Calculated properties

InAlPAs [P3m1, No. 156] | PBE+D3 | calculated bandgap 0.69 eV
CrCo<sub>3</sub>Ge<sub>2</sub>O<sub>8</sub> [Imma, No. 74] | PBE+U | calculated k-mesh bandgap (can be wider than the actual bandgap, values under 0.1 eV given as 0) 0.00 eV
HfTiO<sub>4</sub> [Pnc2, No. 30], -1.2% (001) biaxial strain | MACE-MPA-0 (machine-learned potential) | average volume per atom 11.4 Å³ per atom
Mg2SbCl [R3m] | PBEsol (remark: doubtful: the cell is unstable against strain in DFT) | elastic stiffness coefficient c<sub>11</sub> 59.59 GPa | elastic stiffness coefficient c<sub>12</sub> 43.36 GPa | elastic stiffness coefficient c<sub>13</sub> 15.49 GPa | elastic stiffness coefficient c<sub>33</sub> 32.93 GPa | elastic stiffness coefficient c<sub>44</sub> 5.97 GPa
PbS<sub>2</sub> [I4/mcm, No. 140], (100) in-plane biaxial strain of +1%, no out-of-plane cell relaxation | PBE | energy difference ΔE with respect to the unstrained lattice 1.614 meV atom⁻¹ | average in-plane stress (tensile positive) 1.025 GPa
PtCuAl<sub>5</sub> [Cm, No. 8] | LAK | calculated bandgap 0.00 eV
δ-NbN, at 4 GPa | PBE (remark: without LO-TO splitting) | highest phonon wavenumber at q = 0 (without LO–TO splitting) 392 cm^-1
Zr<sub>3</sub>TiO<sub>8</sub> [P-43m, No. 215] | SevenNet-l3i5 (machine-learned potential) | formation energy from the elements -3.24 eV/atom